{"formula": "AgCd₂GaTe₄", "sg": "#121", "xc": "HSE06 hybrid DFT", "computed E_gap [eV]": 1.40}
{"formula": "CoNi14Ga", "sg": "Amm2", "xc": "r2SCAN meta-GGA", "computed E_gap [eV]": 0.00}
{"formula": "K₂Np₃SnS₈", "sg": "#160", "xc": "HSE06 hybrid DFT", "computed E_gap [eV]": 1.98}
{"formula": "Ag₅Si₂S₇", "sg": "#9", "xc": "HSE06 hybrid DFT", "computed E_gap [eV]": 0.00}
{"formula": "YAu₃Ga₃", "sg": "#11", "xc": "r2SCAN meta-GGA", "computed E_gap [eV]": 0.00}
{"formula": "L12 CrPt₃", "xc": "r2SCAN meta-GGA", "computed E_gap [eV]": 0.00}
{"formula": "Tl₂MgNpS₄", "sg": "#10", "xc": "HSE06 hybrid DFT", "computed E_gap [eV]": 1.70}
{"formula": "La₂Pd₆AuB", "sg": "#12", "xc": "r2SCAN meta-GGA", "computed E_gap [eV]": 0.00}